First-principles data

compound & symmetry & functional & lowest zone-centre optic mode frequency (negative when imaginary) [cm-1] \\
\hline
LaAlSi & I4$_{1}$md & r²SCAN & 110.4 \\